First-principles data

When an O atom (bonded to 3 In and 1 Ga; 2.69 Å from the defect) at interstitial H (charge -1; as H on metal; nearest metals Zn at 1.6 Å, Ga at 2.0 Å, Zn at 3.0 Å, Zn at 3.1 Å and In at 3.2 Å) in InGaZnO<sub>4</sub> in a low-density amorphous state at 5.53 g/cm³ is calculated with LAK on r²SCAN geometries (remark: such values missed their lab check; a learned potential made the glass; usually not the lowest form at this charge), the C_Q (e²qQ/h) of ¹⁷O is -2.84 MHz.